Calculated properties

Task: estimate the r²SCAN result for LiCu₆ (0001) (space group R-3, rhombohedral).
Answer: work function φ 4.36 eV